Calculated properties

crystal  system  theory  remark  result
aqueous reaction HF + H16GeSi9 (SMILES [SiH2]1[SiH]2[SiH2][SiH]3[SiH2][SiH]1[SiH2][GeH]([SiH2]2)[SiH2]3) → H17FGeSi9 (SMILES F[SiH2][SiH]1[SiH2][SiH]2[SiH2][GeH2][SiH2][SiH]([SiH2]1)[SiH2]2)  1 mol dm⁻³ in pure water, undissociated forms, no explicit solvent  r²SCAN-D4/SMD//B3LYP-D4  checked against only a few measurements; the continuum hydrates HF too weakly  Gibbs energy of reaction at 25 °C -42.2 kJ/mol
reaction Si(OH)3(OB(OH)2) + H2O2 = B(OH)3 + Si(OH)3(OOH) (aqueous, as written)  1 mol dm⁻³ in pure water, undissociated forms, no explicit solvent  LC-ωPBE-D3(BJ)/SMD//B3LYP-D4  checked against only a few measurements  Gibbs energy of reaction at 25 °C 15.5 kJ/mol
the aqueous reaction NH2OH + SiH(OH)2(SiH3) → SiH(OH)2(ONH2) + SiH4  undissociated molecules at 1 mol/L in pure water, no explicit solvent  LC-ωPBE-D3(BJ)/SMD//B3LYP-D4  checked against only a few measurements  Gibbs energy of reaction at 25 °C -102.8 kJ/mol
aq. reaction producing CH3COOH + Si(OH)3(OSiH2F) from CH3C(O)OOH + Si(OH)3(SiH2F)  1 mol dm⁻³ in pure water, undissociated forms, no explicit solvent  r²SCAN-D4/SMD//B3LYP-D4  checked against only a few measurements  Gibbs energy of reaction at 25 °C -567.3 kJ/mol
aq. reaction producing H2O + GeF2(OH)(OGeH3) from H2O2 + GeF2(OH)(GeH3)  1 mol dm⁻³ in pure water, undissociated forms, no explicit solvent  PBE0-D3(BJ)/SMD//B3LYP-D4  checked against only a few measurements  Gibbs energy of reaction at 25 °C -325.3 kJ/mol
aq. reaction producing SiH(OH)(NH2)2 + H2 from SiH2(NH2)2 + H2O  1 mol dm⁻³ in pure water, undissociated forms, no explicit solvent  DLPNO-CCSD(T)/CBS//B3LYP-D4 plus ωB97M-V/SMD solvation  checked against only a few measurements  Gibbs energy of reaction at 25 °C -87.8 kJ/mol
solution reaction H2O + SiF3(OAl(OH)2(H2O)) → SiF3(OH) + Al(OH)3(H2O) (solvent: water)  1 mol dm⁻³ in pure water, undissociated forms, no explicit solvent  r²SCAN-D4/SMD//B3LYP-D4  checked against only a few measurements  Gibbs energy of reaction at 25 °C 27.3 kJ/mol
aq. reaction producing AsH2Br + AlBr(OH)2(H2O) from Br2 + Al(OH)2(AsH2)(H2O)  1 mol dm⁻³ in pure water, undissociated forms, no explicit solvent  LC-ωPBE-D3(BJ)/SMD//B3LYP-D4  checked against only a few measurements  Gibbs energy of reaction at 25 °C -262.8 kJ/mol
solution reaction HF + Hf(OH)3(NHHf(OH)3) → Hf(OH)3(NH2) + HfF(OH)3 (solvent: water)  1 mol dm⁻³ in pure water, undissociated forms, no explicit solvent  DLPNO-CCSD(T)/CBS//B3LYP-D4 plus ωB97M-V/SMD solvation  checked against only a few measurements; the continuum hydrates HF too weakly  Gibbs energy of reaction at 25 °C -112.6 kJ/mol
aq. reaction producing Sn(OH)(OOH) + Sn(OH)2 from H2O2 + Sn(OH)(OSnOH)  1 mol dm⁻³ in pure water, undissociated forms, no explicit solvent  r²SCAN-D4/SMD//B3LYP-D4  checked against only a few measurements  Gibbs energy of reaction at 25 °C -7.8 kJ/mol
aq. reaction yielding H2O + Si(GeH3)3(OP(O)(OH)2) from H3PO4 + Si(OH)(GeH3)3  1 mol dm⁻³ in pure water, undissociated forms, no explicit solvent  PBE0-D3(BJ)/SMD//B3LYP-D4  checked against only a few measurements  Gibbs energy of reaction at 25 °C 0.9 kJ/mol
aq. reaction producing H2SO4 + Ge(OH)(SiH3)3 from S(O)2(OH)(OOH) + GeH(SiH3)3  1 mol dm⁻³ in pure water, undissociated forms, no explicit solvent  ωB97M-V/SMD//B3LYP-D4  checked against only a few measurements  Gibbs energy of reaction at 25 °C -362.5 kJ/mol; electronic energy of reaction -368.4 kJ/mol
aqueous reaction SiF3(Ge(GeH3)3) + H2O2 → SiF3(OGe(GeH3)3) + H2O  1 mol dm⁻³ in pure water, undissociated forms, no explicit solvent  LC-ωPBE-D3(BJ)/SMD//B3LYP-D4  checked against only a few measurements  Gibbs energy of reaction at 25 °C -440.9 kJ/mol
aq. reaction producing HCl + Ge(SiH3)3(OSiH3) from HOCl + Ge(SiH3)4  1 mol dm⁻³ in pure water, undissociated forms, no explicit solvent  r²SCAN-D4/SMD//B3LYP-D4  checked against only a few measurements  Gibbs energy of reaction at 25 °C -307.7 kJ/mol
aq. reaction producing NH3 + AlCl3(H2O) from HCl + AlCl2(NH2)(H2O)  1 mol dm⁻³ in pure water, undissociated forms, no explicit solvent  r²SCAN-D4/SMD//B3LYP-D4  checked against only a few measurements  Gibbs energy of reaction at 25 °C 8.9 kJ/mol
aq. reaction producing HfF3Cl + Hf(OH)3(NH2) from HCl + Hf(OH)3(NHHfF3)  1 mol dm⁻³ in pure water, undissociated forms, no explicit solvent  PBE0-D3(BJ)/SMD//B3LYP-D4  checked against only a few measurements  Gibbs energy of reaction at 25 °C -71.5 kJ/mol
the aqueous reaction H2O + Si(OH)3(Si(OH)3) → SiH(OH)3 + Si(OH)4  undissociated molecules at 1 mol/L in pure water, no explicit solvent  ωB97M-V/C-PCM//B3LYP-D4  checked against only a few measurements  Gibbs energy of reaction at 25 °C -147.3 kJ/mol
solution reaction H2O2 + Zr(OH)3(OZrF2(OH)) → ZrF2(OH)(OOH) + Zr(OH)4 (solvent: water)  1 mol dm⁻³ in pure water, undissociated forms, no explicit solvent  PBE0-D3(BJ)/SMD//B3LYP-D4  checked against only a few measurements  Gibbs energy of reaction at 25 °C 8.6 kJ/mol
aq. reaction producing H2O + Si(OH)2(OOH)(OSiH3) from H2O2 + Si(OH)3(OSiH3)  1 mol dm⁻³ in pure water, undissociated forms, no explicit solvent  PBE0-D3(BJ)/SMD//B3LYP-D4  checked against only a few measurements  Gibbs energy of reaction at 25 °C 26.4 kJ/mol
the aqueous reaction H2O + Cd(OH)(TeH)(H2O)2 → Cd(OH)2(H2O)2 + TeH2  undissociated molecules at 1 mol/L in pure water, no explicit solvent  ωB97M-V/SMD//B3LYP-D4  checked against only a few measurements  Gibbs energy of reaction at 25 °C 99.8 kJ/mol; electronic energy of reaction 127.2 kJ/mol
aq. reaction producing SiHF2(SiH3) + H2 from HF + SiH2F(SiH3)  1 mol dm⁻³ in pure water, undissociated forms, no explicit solvent  ωB97M-V/C-PCM//B3LYP-D4  checked against only a few measurements  Gibbs energy of reaction at 25 °C -113.0 kJ/mol
aqueous-solution reaction CH3C(O)OOH + Si(OH)3(Ge(GeH3)3) ⇌ CH3COOH + Si(OH)3(OGe(GeH3)3), read left to right  1 mol dm⁻³ in pure water, undissociated forms, no explicit solvent  r²SCAN-D4/SMD//B3LYP-D4  checked against only a few measurements  Gibbs energy of reaction at 25 °C -436.4 kJ/mol
aq. reaction producing SiHF2(ONH2) + SiH4 from SiHF2(SiH3) + NH2OH  1 mol dm⁻³ in pure water, undissociated forms, no explicit solvent  PBE0-D3(BJ)/SMD//B3LYP-D4  checked against only a few measurements  Gibbs energy of reaction at 25 °C -96.1 kJ/mol
the aqueous reaction H2O2 + Hf(OH)3(NHHf(OH)3) → Hf(OH)3(OOH) + Hf(OH)3(NH2)  undissociated molecules at 1 mol/L in pure water, no explicit solvent  LC-ωPBE-D3(BJ)/SMD//B3LYP-D4  checked against only a few measurements  Gibbs energy of reaction at 25 °C -63.9 kJ/mol
aq. reaction producing H2S + CdF(OH)(H2O)2 from HF + Cd(OH)(SH)(H2O)2  1 mol dm⁻³ in pure water, undissociated forms, no explicit solvent  ωB97M-V/SMD//B3LYP-D4  checked against only a few measurements; the continuum hydrates HF too weakly  Gibbs energy of reaction at 25 °C 23.5 kJ/mol; electronic energy of reaction 30.0 kJ/mol
solution reaction HCl + SnF3(OSi(OH)3) → Si(OH)4 + SnF3Cl (solvent: water)  1 mol dm⁻³ in pure water, undissociated forms, no explicit solvent  ωB97M-V/SMD//B3LYP-D4  checked against only a few measurements  Gibbs energy of reaction at 25 °C -53.2 kJ/mol; electronic energy of reaction -48.6 kJ/mol
aq. reaction producing H2SO4 + SiF2(OH)(OCH2SiH3) from S(O)2(OH)(OOH) + SiF2(OH)(CH2SiH3)  1 mol dm⁻³ in pure water, undissociated forms, no explicit solvent  ωB97M-V/SMD//B3LYP-D4  checked against only a few measurements  Gibbs energy of reaction at 25 °C -318.2 kJ/mol; electronic energy of reaction -323.3 kJ/mol
aq. reaction producing H2O + SiF2(OH)(OOH) from H2O2 + SiF2(OH)2  1 mol dm⁻³ in pure water, undissociated forms, no explicit solvent  DLPNO-CCSD(T)/CBS//B3LYP-D4 plus ωB97M-V/SMD solvation  checked against only a few measurements  Gibbs energy of reaction at 25 °C 33.7 kJ/mol
aq. reaction producing CH3COOH + SiH2(OH)2 from CH3C(O)OOH + SiH3(OH)  1 mol dm⁻³ in pure water, undissociated forms, no explicit solvent  ωB97M-V/SMD//B3LYP-D4  checked against only a few measurements  Gibbs energy of reaction at 25 °C -445.0 kJ/mol; electronic energy of reaction -453.6 kJ/mol
the aqueous reaction CH3C(O)OOH + SiF3(Ge(SiH3)3) → CH3COOH + SiF3(OGe(SiH3)3)  undissociated molecules at 1 mol/L in pure water, no explicit solvent  ωB97M-V/SMD//B3LYP-D4  checked against only a few measurements  Gibbs energy of reaction at 25 °C -445.1 kJ/mol; electronic energy of reaction -450.1 kJ/mol
the aqueous reaction NH2OH + SiH(SiH3)(OSiH3)2 → Si(ONH2)(SiH3)(OSiH3)2 + H2  undissociated molecules at 1 mol/L in pure water, no explicit solvent  r²SCAN-D4/SMD//B3LYP-D4  checked against only a few measurements  Gibbs energy of reaction at 25 °C -86.9 kJ/mol
aq. reaction producing NH3 + TiF3(OOH) from H2O2 + TiF3(NH2)  1 mol dm⁻³ in pure water, undissociated forms, no explicit solvent  ωB97M-V/C-PCM//B3LYP-D4  checked against only a few measurements  Gibbs energy of reaction at 25 °C -53.6 kJ/mol